DFT results

reaction Ru(dmpd)2* → Ru(dmpd)* + dmpd* on Ru(10-15) precovered with 5.9 NH per nm², 1.69 nm² cell, dmpd: 2,4-dimethylpentadienyl by r2SCAN+rVV10//rev-vdW-DF2 (remark: the same calculation in rev-vdW-DF2 missed its lab check on clean surfaces' barriers; the layer rearranges into a higher form than its reference, and a lower one may exist; the search may have missed a lower arrangement of the layer; DFT didn't follow the whole path; the clean surface's value is doubtful) -> energy of the transition state less that on the clean surface, both relative to the gas 3.13 eV
the reaction CH3CH2OH* → CH3CHOH* + H* on Mo(110) precovered with 2.3 (Cp) per nm², 1.75 nm² cell by r2SCAN+rVV10//rev-vdW-DF2 (remark: the same calculation in rev-vdW-DF2 missed its lab check on clean surfaces' barriers; the clean surface's cell may differ in width) -> energy of the transition state less that on the clean surface, both relative to the gas 0.31 eV